First-principles data

When N3 Sc1 Y2 [No. 71] is calculated with HSE06 hybrid DFT, the calculated direct gap Eg,dir is 1.530 eV.
When the (001) surface of Co4Ni5 [I4/mmm] (6.9 Å film) is calculated with HISS, the calculated E_gap is 0.00 eV.
When Hf substituting for Sc (next to 7 Cu, 6 Sc and 1 Zn) in Sc6Cu5Zn [Cmmm] (1 in 18) is calculated with r2SCAN meta-GGA, the energy of substitution is 0.43 eV.
When tantalum substituting for tungsten in Al5 Nb1 Ti1 W1 [No. 123] (1-in-4 replacement) is calculated with GGA-PBEsol, the N(E) within ~0.4 eV of EF is 0.526 states/eV per atom.
We ran HSEsol on Mn substituting for Sn in Pd5SnSe [P4/mmm] (1 in 4) and found that its total spin magnetic moment of the cell is 6.499 Bohr magnetons and its largest local spin magnetic moment μ_spin is 4.562 Bohr magnetons.
We ran DFT-LDA on neutral interstitial helium in SbSI (antimony sulfoiodide) [No. 12] (36-atom simulation cell, with respect to the elemental phases) (remark: doubtful: it includes the strain energy of another functional's geometry) and found that its defect formation enthalpy ΔHf is 0.19 eV.
We ran PET-OMat-S (machine-learned potential) on Sn substituting for Al (site 3 of 4) in Al4NP3 [Cm] (1 in 16) and found that its energy of substitution is 1.74 eV.
We ran HISS on TlAlF₄ (thallium tetrafluoroaluminate) [No. 15] and found that its calculated largest energy gap near the Fermi level is 5.750 eV and its calculated energy gap between occupied and unoccupied states is 5.750 eV.
We ran r2SCAN meta-GGA on Co1 Ga1 Ni1 Ti1 [No. 216] and found that its cell length a is 5.845 Å.
When Al3 La2 Zn2 [No. 63] is calculated with DFT-LDA, the formation enthalpy is -0.38 eV/atom.
We ran v2-sregTM on a two-dimensional structure of Si1 Te3 Y1 [No. 162] (2 monolayers) and found that its calculated direct gap Eg,dir is 1.212 eV.
We ran r2SCAN meta-GGA on bismuth substituting for tellurium (next to 6 Pb) in Pb3 Se1 Sn1 Te3 [No. 99] (1-in-12 replacement) and found that its cell length a is 4.524 Å, its c-axis lattice parameter is 13.05 Å, its average bond length at the dopant site (6 nearest neighbors) is 3.203 Å and its change in average atomic volume is 0.001 %.
We ran r²SCAN+SOC on the (110) surface of Li2MgIn [Fm-3m] (9.4 Å film) (remark: doubtful: it includes the strain energy of another functional's geometry) and found that its surface energy γ is 0.69 J/m².
We ran MACE-MPA-0 (machine-learned potential) on BaSrPd2Zn2 [C2/m] and found that its cell volume per atom is 26.0 A^3/atom.
When a (001)-oriented surface of IrB₂ (iridium diboride) [No. 59] (8.0 Å thick film) is calculated with r2SCAN meta-GGA, the N(E) within ~0.2 eV of EF is 0.366 states/eV per atom.
When In5GeSeS3 [Cm] is calculated with PET-OMat-S (machine-learned potential), the cell volume per atom is 23.8 A^3/atom.
When a two-dimensional structure of S1 Te1 W1 [No. 51] (3 monolayers) is calculated with HSE12, the IP is 5.28 eV.
We ran GGA-PBEsol on the (112̄0) F6 K1 U1 surface [No. 148] (3.8 Å thick film) and found that its surface energy γ is 0.05 J/m².
We ran mBEEF on Al1 Cu5 Pt6 [No. 12] and found that its N(E) within ~0.4 eV of EF is 0.621 states/eV per atom.
We ran GGA-PBEsol on Ir substituting for Co in Mn3CoSi4 [R3] (1 in 4) and found that its N(E) within ~0.4 eV of EF is 0.799 states/eV per atom, its spin polarization near the Fermi level is -8.85 %, its total spin magnetic moment of the cell is 6.69 Bohr magnetons and its largest local spin magnetic moment μ_spin is 0.699 Bohr magnetons.
When a neutral Cu-on-Ni antisite in Ni3Cu3S8 [R-3m] (28-atom cell, from the pure elements) is calculated with r²SCAN+rVV10, the defect formation enthalpy ΔHf is 1.11 eV.
We ran N12 on substitutional lithium in Mo (molybdenum) [No. 229] (1-in-32 replacement) (remark: doubtful) and found that its energy of substitution is 0.98 eV.
When Al2 La1 Sc2 [No. 127] is calculated with GGA-PBEsol, the formation enthalpy is -0.32 eV/atom.
We ran r²SCAN+SOC on the (101) In4 Pd1 Zn1 surface [No. 123] (7.4 Å thick film) and found that its N(E) within ~0.2 eV of EF is 0.469 states/eV per atom.
When a (100) surface slab of Cl1 Eu1 O3 Ti1 (~9 Å thick, outermost O replaced by Se) is calculated with GGA-PBEsol, the electron work function is 6.30 eV.
We ran GGA-PBEsol on Ir2 Mo1 [No. 62] and found that its formation enthalpy is -0.35 eV/atom.
We ran r2SCAN meta-GGA on Ba2UMnS4O2 [I4/mmm] and found that its largest local spin magnetic moment μ_spin is 4.371 Bohr magnetons.
We ran optB88-vdW on a neutral vacancy on the boron sublattice (site 1 of 2) in B2 Ti1 W1 [No. 38] (28-atom simulation cell, with respect to the elemental phases) (remark: doubtful: it includes the strain energy of another functional's geometry) and found that its defect formation enthalpy ΔHf is 2.73 eV.
When Ag2 Au3 Pt2 [No. 12] is calculated with MACE-MPA-0 (machine-learned potential), the bulk modulus B is 139 GPa.
When a neutral gallium antisite on the phosphorus site (site 3 of 3) in Ga6 P5 Sb1 [No. 8] (36-atom simulation cell, with respect to the elemental phases) is calculated with r²SCAN+SOC (remark: doubtful: it includes the strain energy of another functional's geometry), the defect formation enthalpy ΔHf is 1.72 eV.
When iodine substituting for sulfur in ordered Cs₂S₀.₅Se₀.₅ [No. 166] (1-in-4 replacement) is calculated with PBEsol+D3(BJ) (remark: doubtful: the moment doesn't fit the electron count, so bands are partly filled on this k-mesh), the total spin magnetic moment of the cell is 0.750 Bohr magnetons and the largest local spin magnetic moment μ_spin is 0.014 Bohr magnetons.
We ran MACE-MPA-0 (machine-learned potential) on a neutral vacancy on the oxygen sublattice (site 2 of 2) in Mg2 O6 Sc1 Ta1 [No. 146] (40-atom simulation cell, with respect to the elemental phases) and found that its defect formation enthalpy ΔHf is 6.71 eV.